DFT-r2SCAN run on Zr2SnO5 (P-1) finished: volume = 13.4 Å³/atom
DFT-r2SCAN run on AlRhF6 (P21/c) finished: volume = 11.1 Å³/atom
DFT-HSE06 run on HgTa2O6 (Pbcn) finished: theoretical band gap = 4.56 eV
an estimate of Ce³⁺'s light (r2SCAN+U ΔSCF and a learned potential's force constants) run on K2GdBr5 (Pnma) finished: estimated Stokes shift of Ce³⁺ = 0.08 eV, estimated width of each of Ce³⁺'s two emission bands at 300 K = 111 meV
DFT-HSE06 run on rocksalt HfO finished: theoretical band gap = 0.00 eV
DFT-r2SCAN run on AuGaO2 (P42/mmc) finished: volume = 14.7 Å³/atom
r2SCAN+rVV10 run on KTi7C26S14 (P3) finished: formation energy = -0.69 eV/atom
DFT-r2SCAN run on TiTa5C4 (C2/m), dilute limit of Cu doping finished: heat of solution of Cu = 2.35 eV, heat of solution of Cu at saturation = 2.35 eV, change of volume by one atom of Cu = -2.6 Å³, excess of the heat at saturation over that from the element = 0.00 eV